DFT results

- 1 ML H(fcc)/Ru(0001), reaction Ru(EtCp)2 → Ru(EtCp)* + EtCp* (Ru(EtCp)2 = bis(ethylcyclopentadienyl)ruthenium), 1.01 nm² cell, gas at 10 Pa: transition-state theory on rev-vdW-DF2//r²SCAN+rVV10 (remark: this method missed its lab check on sticking probabilities; another reaction may be faster; crowded by its periodic images; the product can fall back, so it assumes a further step that takes 1 s; the saddle may be that of another motion; with estimated vibrations) log10(net TOF / s⁻¹) at 150 °C, without competing reactions -15.5, log10(net TOF / s⁻¹) at 250 °C, without competing reactions -14.7, log10(net TOF / s⁻¹) at 350 °C, without competing reactions -14.6, log10(net TOF / s⁻¹) at 450 °C, without competing reactions -14.5